DFT results

According to GFN1-xTB (tight binding), P_Si (site 1 of 3) in Ge5Si3 (space group #8) (with 8.33% phosphorus) has a computed HOMO-LUMO gap of 0.000 eV.

According to PBEsol, S substituting for As (site 3 of 4) in Ga5AlAs6 (space group R3) (1 in 12) has a computed HOMO-LUMO gap of 0.000 eV.

According to RPBE, S substituting for P (site 1 of 3) in Ga2Al2NP3 (space group Pm) (8.33% S) has a computed HOMO-LUMO gap of 0.000 eV.

At the PBE+D3(BJ) level, Zn substituting for Ga in In2GaSbAs2 (space group P3m1) (1 in 4) shows a computed HOMO-LUMO gap of 0.000 eV.

According to HSE06, NaCoF4 (space group #65) has a computed HOMO-LUMO gap of 4.108 eV and a largest local spin magnetic moment μ_spin of 3.296 μB.

According to PBE+D3, Ge_Ga in In3GaP2As2 (space group #115) (1/4 substitution) has a computed HOMO-LUMO gap of 0.000 eV.

At the PBE0+D4 level, neutral N_i in willemite-II silicon nitride (simulation box of 56 atoms) shows a computed HOMO-LUMO gap of 3.065 eV, a total spin magnetic moment of the cell of 1 μB and a largest local spin magnetic moment μ_spin of 0.259 μB.

At the LDA level, Ge7Si (space group P3m1) shows a computed HOMO-LUMO gap of 0.000 eV.

According to LDA, Hg_Ga (next to 1 Ga and 3 Se) in InGa3Se3S (space group #156) (with 16.7% mercury) has a computed HOMO-LUMO gap of 0.000 eV.

According to PBEsol, neutral Ge_i in Ge3Si (space group #156) (simulation box of 32 atoms) (remark: doubtful: the cell, or its vacuum, may be too small for this result) has a computed HOMO-LUMO gap of 0.000 eV.

According to HSE03, Ga3As2Sb (space group P3m1) (remark: doubtful: the step to a band edge, which was taken from another method's bands, may not hold here) has a computed HOMO-LUMO gap of 0.000 eV.

According to PBE+rVV10L, As_S (site 1 of 2) in 4H-tin disulfide (with 25% arsenic) has a computed HOMO-LUMO gap of 0.000 eV.

According to PBE, Pb2SnSe2Te (space group C2/m) has a computed HOMO-LUMO gap of 0.000 eV.

According to PBEsol+D3(BJ), neutral V_As in Ga2AsBi (space group #115) (simulation box of 32 atoms) has a computed HOMO-LUMO gap of 0.000 eV.

At the PBEsol level, W_Mo in KMo3S3 (space group #176) (1/12 substitution) shows a computed HOMO-LUMO gap of 0.000 eV.

At the PBEsol level, neutral V_Ge (site 3 of 3) in Si5Ge3 (space group #1) (simulation box of 32 atoms) shows a computed HOMO-LUMO gap of 0.000 eV.